{"compound": "reaction Rh(acac)(cod)* → Rh(acac)* + cod* on Rh(111) precovered with 2.5 CH3 per nm²", "system": "1.57 nm² cell, acac: acetylacetonate, cod: 1,5-cyclooctadiene", "method": "RPBE//rev-vdW-DF2", "remark": "the search may have missed a lower arrangement of the layer; the clean surface's value is doubtful; DFT didn't follow the whole path", "energy of the transition state less that on the clean surface, both relative to the gas [eV]": -0.31}
{"compound": "reaction Ru(CH2CHCHCH2)(PhEt)* → Ru(CH2CHCHCH2)* + PhEt* on Ru(0001) precovered with 1.3 PhEt per nm²", "system": "1.59 nm² cell, PhEt: ethylbenzene", "method": "r²SCAN+rVV10//rev-vdW-DF2", "remark": "the same calculation in rev-vdW-DF2 missed its lab check on clean surfaces' barriers; the clean surface was searched harder than the layer; an earlier saddle may be higher", "energy of the transition state less that on the clean surface, both relative to the gas [eV]": 0.92}